InGaZnO$_{4}$ in the amorphous state, O atom (bonded to 3 In and 1 Zn; 2.61 Å from the defect) at an O vacancy holding two H (charge 0; as one H on metal and a hydroxyl; the missing O was bonded to 3 In; nearest metals In at 2.0 Å, In at 2.2 Å, In at 2.3 Å, Zn at 3.0 Å and In at 3.2 Å) by HSE06 on r2SCAN geometries (remark: such values missed their lab check; a learned potential made the glass; includes a lasting rearrangement of the glass) → quadrupole coupling C_Q of ¹⁷O 1.76 MHz
a-InGaZnO (In:Ga:Zn = 3:1:1), In atom (bonded to 5 O; 3.22 Å from the defect) at an O vacancy with one H 3.6 Å away (charge -1; as H on metal; the missing O was bonded to 2 In and 1 Zn; the metals nearest to the vacant site are In at 1.6 Å, In at 2.1 Å, In at 2.2 Å, Zn at 2.6 Å and Zn at 3.1 Å) by DFT-r2SCAN (remark: not checked against measurements; a learned potential made the glass; it may ionize in a larger cell; metals trap two of the electrons, and in HSE06 such forms are almost never as stable as charge +1; without the cell's charged background, about 0.2 eV higher per unit of positive charge; with the core hole its sign may differ) → initial-state In 1s binding-energy shift (relative to its element's mean in the defect-free film) 0.31 eV, initial-state In 1s binding-energy shift (relative to the same atom without the defect) -0.15 eV
amorphous HfO2 with 6.7 F per nm², surface Hf atom (bonded to 6 O, and to O of the adsorbate; 4.0 Å below the adsorbate-free surface's top heavy atom) beside intact adsorbed acetylacetone (enol), coverage 0.84 per nm² by r2SCAN ΔSCF on r2SCAN+rVV10 geometries (remark: its lab check passed, but had no case like this; one small patch, and a learned potential made the glass; the surface is metastable, as it has a lower form; less sure for a transition metal in a compound) → core-level Hf 4f7/2 binding-energy shift (relative to the substrate's own line) 0.04 eV, initial-state part of the Hf 4f7/2 shift (relative to the substrate's own line) 0.00 eV, final-state (screening) part of the Hf 4f7/2 shift (relative to the substrate's own line) 0.04 eV
wurtzite AlN (P63mc), Ga on Al's site next to O on N's site, charge 0, spin 1/2, about Cs symmetry, nucleus: Al with 4 N at 1.87 to 1.90 Å, 6.27 Å from the atom with the most spin, mean of 2 alike by r2SCAN on HSE06 geometries (remark: this charge is never the stable one) → quadrupole coupling eQVzz/h of ²⁷Al 2.17 MHz, net spin on the atom (in its Voronoi cell) 0.002 electrons
a-InGaZnO (In:Ga:Zn = 1:1:2), Zn atom (neighbours O at 1.89, 1.91, 1.98 and 2.38 Å; nearest metal Ga at 2.79 Å; 2.49 Å from the defect) at an O vacancy (charge +2; the missing O was bonded to 4 Zn; nearest metals Zn at 2.2 Å, Zn at 2.5 Å, Zn at 2.6 Å, Ga at 3.3 Å and Ga at 3.6 Å) by LAK on r2SCAN geometries (remark: such values missed their lab check; a learned potential made the glass) → quadrupole coupling C_Q of ⁶⁷Zn 42.4 MHz, field-gradient asymmetry η 0.39
OH-terminated α-quartz SiO$_{2}$(0001) (geminal silanols, 9.7 OH/nm²), etch step (*O)SiCl3 + HCl(g) → *OH + SiCl4(g) (HCl breaking the last Si-O back bond; once the site has reacted with 1 HCl), computational cell spanning 1.44 nm² in the surface plane by RPBE//r2SCAN+rVV10 (remark: not checked against measurements) → adsorption energy before reaction (negative if bound) 0.02 eV, reaction energy (from the separated reactants to the separated products) -1.29 eV, reaction energy (from the separated reactants to the adsorbed products, before desorption) -0.96 eV, desorption energy of the gaseous product -0.33 eV
W(110)–monoclinic HfO$_{2}$(010)–W(110) junction with O added at an areal density of 5.6 nm⁻², W atom (bonded to 1 H at 1.84 Å and 10 W at 2.65 to 3.18 Å; bonded to the added H; 2.1 Å into the electrode from the electrode's outer plane) at interstitial H (3.3 Å into the electrode from the electrode's outer plane) in a stack by PBEsol ΔSCF on r2SCAN geometries (remark: atoms' shifts narrowly missed their lab check; one small model of the interface) → core-level W 4f binding-energy shift (relative to the same atom without the defect) 0.09 eV, initial-state part of the W 4f shift (relative to the same atom without the defect) 0.12 eV, final-state (screening) part of the W 4f shift (relative to the same atom without the defect) -0.03 eV
shorted MIM structure with TiN(001) plates and a (001)-oriented P4mm PbZr$_{0.5}$Ti$_{0.5}$O$_{3}$ insulator, 17 cation planes thick, ending in PbO, ordered alloy, rock-salt TiN strained to fit the film, abrupt single-domain model by r2SCAN+rVV10 (remark: this method missed its lab check; the electrode is strained by up to 5.5%; sensitive to spin; a band edge is near the Fermi level in r2SCAN+rVV10, so carriers may spill into the film; electrons in the film probably pin an interface's barrier; includes any change in the interface's bonding) → change in the electron barrier on polarization switching (pointing away from the electrode minus toward it) -0.61 eV
a-InGaZnO (In:Ga:Zn = 1:2:1), O atom (bonded to 2 In and 2 Zn; 2.72 Å from the defect) at an O vacancy (charge 0; the missing O was bonded to 1 In, 1 Ga and 1 Zn; nearest metals In at 1.3 Å, Ga at 1.7 Å, Zn at 3.2 Å, In at 3.4 Å and Zn at 3.5 Å) by DFT-r2SCAN (remark: such values missed their lab check; a learned potential made the glass; includes a lasting rearrangement of the glass; the sign means little, as η is near 1) → quadrupole coupling C_Q of ¹⁷O 3.59 MHz, field-gradient asymmetry η 0.90
monoclinic Ga$_{2}$O$_{3}$, vacancy–calcium defect pair (V$_{O}$–Ca$_{Ga}$), O site: 3-fold Ga coordination, mean distance 1.91 Å, Ga site: 6-fold O coordination, mean distance 2.00 Å, net moment 0 μB (q = +1) and 1 μB (q = 0) by r2SCAN + one-dimensional multiphonon theory with HSE06 coupling (remark: one charge is never the lowest (negative U); one vibration describes it poorly; the host also self-traps holes; other routes probably dominate; such values missed their lab check badly, and real capture can be far faster) → direct multiphonon capture cross-section at 300 K (hole capture at charge 0) 1.4e-18 cm²
intermetallic Sc$_{2}$Al (No. 194), anti-site disordering, S$_{LRO}$ = 0.76, versus 1 for the ordered crystal and 0 for random site occupancy by DFT-PBEsol → density of states at the Fermi level 1.1 states/(eV atom), energy above the perfect crystal 0.073 eV/atom
SrZrO$_{3}$ perovskite with 2 Nb on Zr sites and 1 strontium vacancy per 8 f.u., most stable configuration found, fully relaxed, P1 symmetry, pseudocubic a ≤ b ≤ c by r2SCAN+rVV10 (remark: this method missed its lab check; the cell is polar, so this may be a frozen ferroelectric's response) → soft-mode frequency along a 205 cm-1, soft-mode frequency along b 213 cm-1, soft-mode frequency along c 90 cm-1, soft-mode share of the ionic permittivity along a 0.17, soft-mode share of the ionic permittivity along b 0.13, soft-mode share of the ionic permittivity along c 0.12
amorphous Ga-Zn oxide (Ga:Zn = 1:1), O atom (neighbours Ga at 1.86 Å (which has 4 O), Ga at 1.88 Å (4 O), Zn at 2.04 Å (4 O); 3.5 Å from the defect) at an O vacancy (charge 0; the missing O was bonded to 2 Ga and 1 Zn; nearest metals Ga at 1.2 Å, Ga at 1.7 Å, Zn at 2.7 Å, Ga at 3.1 Å and Zn at 3.3 Å), 1 eV broadening, energy scale calibrated to ZnO's measured peak by LAK with a full core hole on r2SCAN geometries (remark: such values missed their lab check; a learned potential made the glass) → onset of the O K-edge absorption (where the cross-section reaches 0.25 Mb) 532.68 eV, centroid of the O K-edge absorption (over 528 to 548 eV) 538.33 eV, peak energy of the O K-edge absorption (1st of 2 peaks) 534.7 eV, peak energy of the O K-edge absorption (2nd of 2 peaks) 540.9 eV
bare (111)-oriented rhodium surface, ordered monolayer of the carboxylic acid C9H18O2 (R-COOH → RCOO* + ½ H2, R = octyl), molecular coverage 5.36 nm⁻², 1 per periodic cell by rev-vdW-DF2 → number of gauche bonds in the tails 0 per cell, mean number of bonds to the surface 2 per molecule, mean bond length from the molecule's O to the surface's Rh 2.08 Å
p(2×2)-O/Pt(111) (0.25 ML, fcc hollow), C atom (in C3H9Si; bonded to 3 H and Si; one of 3 alike) of reacted SiMe3Cl (split into C3H9Si (on O) and Cl (on Pt)), adsorbed at a surface density of 0.94 × 10¹⁴ per cm² by r2SCAN ΔSCF on r2SCAN+rVV10 geometries (remark: not checked against measurements; other products may be lower) → core-level C 1s binding-energy shift (relative to C bonded to 3 H and Si in gaseous SiMe3Cl, after adding the adsorbate-free surface's work function) -1.11 eV, initial-state part of the C 1s shift (relative to C bonded to 3 H and Si in gaseous SiMe3Cl, after adding the adsorbate-free surface's work function) 0.53 eV, final-state (screening) part of the C 1s shift (relative to C bonded to 3 H and Si in gaseous SiMe3Cl, after adding the adsorbate-free surface's work function) -1.64 eV
ruthenium oxide (RuO$_{2}$) (No. 136), fluorine interstitial migration, HF/H$_{2}$ atmosphere with 1 bar of each gas, along the fastest direction [001], extrapolated from the dilute regime assuming no compound forms by r2SCAN + harmonic transition-state theory (remark: not checked against measurements; run without spin, though r2SCAN would give the crystal moments; one saddle of the network is mostly a move of host atoms, with an assumed prefactor; an unconverged hop may be higher; a lower path may have been missed) → log10 of the permeability in atoms/(m s) (100 °C) -45.7, log10 of the permeability in atoms/(m s) (400 °C) -17.5, log10 of the permeability in atoms/(m s) (800 °C) -4.4
bare Ti(0001) facet, reaction N2H4 → NH2* + NH2* (dissociative adsorption), cell cross-section 1.19 nm² parallel to the surface by r2SCAN+rVV10 (remark: not checked against measurements; r2SCAN+rVV10's magnetism here may be an artefact) → adsorption energy before reaction (negative if bound) -1.40 eV, reaction energy (from the separated reactants to the product) -5.46 eV
indium antimonide (InSb), barium-for-indium substitution by DD-RSH-CAM (remark: this method missed its lab check) → highest stable charge 1 e, lowest stable charge 0.00 e
Ge(110), with one H on each top Ge atom, etch step (*Ge)(*GeH)2Ge(OH) + HF(g) → (*Ge)(*GeH)GeF(OH) + *GeH2 (HF breaking the Ge-Ge chain bond), 1.36 nm² cell by rev-vdW-DF2//r2SCAN+rVV10 (remark: not checked against measurements) → adsorption energy before reaction (negative if bound) -0.53 eV, reaction energy (from the separated reactants to the product) 0.53 eV
ZrF$_{2}$(ads) → ZrF(ads) + F(ads) on Al-terminated D023-ZrAl$_{3}$(110) by RPBE//rev-vdW-DF2 (remark: this method puts whole depositions too far uphill) → reaction energy (each species adsorbed separately) 0.12 eV
pristine GaN(10-10), O atom (bonded to C) of intact adsorbed CO, adsorbed at a surface density of 1.01 × 10¹⁴ per cm² by r2SCAN+rVV10 → bond length O-C 1.19 Å, height above the adsorbate-free surface's top heavy atom 2.3 Å
Si3Ge (P-4m2) with Te on 1.04% of the Si sites (3.8×10²⁰ cm⁻³), ordered alloy, periodic array of neutral dopants, site beside 2 Si and 2 Ge, at the undoped r2SCAN lattice, site symmetry mm2, no spin-orbit coupling by TASK on r2SCAN geometries (remark: not checked against measurements; another form is close in energy, and other methods may prefer it; one dopant per cell can't show mixed charge states) → number of free electrons per dopant 2
polar o-phase (Pca21) ZrO$_{2}$(001) with RuAl(110) top and bottom contacts shorted together, 8 cation planes thick, CsCl-type RuAl strained to fit the film, abrupt single-domain model, polarization counted from cubic fluorite, polarized from bottom to top, with one O moved from the film's outermost layer into the electrode at the top interface, one per 80 Å², neutral cell by RPBE on r2SCAN+rVV10 geometries (remark: the same calculation in r2SCAN+rVV10 missed its lab check; includes a change in the film far from the defect; includes a slide or shear of the stack) → energy to move that O into the electrode 2.24 eV
SiCl adsorbed on (100)-oriented CoSi with Co/Si termination after predeposition of 13.7 Si atoms/nm², 1.17 nm² of surface per periodic cell by optB88-vdW//rev-vdW-DF2 (remark: the same calculation in rev-vdW-DF2 missed its lab check on clean surfaces; the surface itself rearranges) → formation energy (against SiH4(g), HCl(g) and H2(g)) -1.28 eV, change in adsorption energy from the clean surface (positive if weaker) 0.12 eV